## Mg5ZnO6 (space group C2/m, #12), neutral point defect V(Mg) (site 2 of 3), calculated in a cell of 36 atoms
PBE results
mean outward shift of the defect site's first shell of neighbours: 0.141 Å
largest shift of a host atom: 0.183 Å

## Mo4Se3S5 (space group Cm, #8), neutral point defect V(Mo) (site 1 of 4), calculated in a cell of 24 atoms
r2SCAN+D3(BJ) results
mean outward shift of the defect site's first shell of neighbours: 0.037 Å
largest shift of a host atom: 0.483 Å